First-principles data

| Formula | Symmetry | Theory | Formation energy per atom [eV atom⁻¹] |
|---|---|---|---|
| Rh7Pt3Sn2 | #164 | r²SCAN | -0.18 |
| CsZn4Ga5Te3Se3S6 | #1 | r²SCAN+rVV10 | -0.83 |
| MnIn14GeTe8Se16 | Cm | r²SCAN+rVV10 | -0.55 |
| ScCoGe | #129 | r²SCAN | -0.65 |